First-principles data

Fe–Fe pair (neutral atoms, isolated), lowest-lying state found, central collision (b = 0), energy in the centre-of-mass frame by scalar-relativistic ωB97M-V (remark: not checked against measurements) -> distance of closest approach at 1 eV 1.875 Å, distance of closest approach at 3 eV 1.629 Å, distance of closest approach at 10 eV 1.336 Å, distance of closest approach at 30 eV 1.117 Å, distance of closest approach at 100 eV 0.900 Å, distance of closest approach at 300 eV 0.702 Å